First-principles data

According to r2SCAN+rVV10 shifted to the HSE06 gap, C9H13NO4 (P21) has a refractive index at long wavelengths of 1.59, an electronic permittivity of 2.52, a refractive index at 589 nm of 1.60, a birefringence at long wavelengths of 0.132, a birefringence at 589 nm of 0.147 and a Abbe number of 49.